First-principles data

Formula; Case; Theory; Remark; O 1s binding energy (referenced to the vacuum level of the adsorbate-free surface, calibrated to one measured line) [eV]; O 1s core-level shift with respect to the substrate line [eV]; ΔBE_initial(O 1s) vs. substrate peak [eV]; Relaxation contribution to the O 1s chemical shift with respect to the substrate peak [eV]
silanol-terminated SiO2 (α-cristobalite, (101) face) with 4.9 single ≡Si–OH sites per nm²; "surface O atom (bonded to Si, and to In of the adsorbate; 0.3 Å below the adsorbate-free surface's top heavy atom) beside reacted InMe2(OiPr) (turned into C5H14InO (with H from the slab, on O)), areal coverage of 0.61 per square nanometer"; r2SCAN ΔSCF on r2SCAN+rVV10 geometries; "its lab check passed, but had no case like this; other products may be lower"; 535.81; -2.16; -1.56; -0.60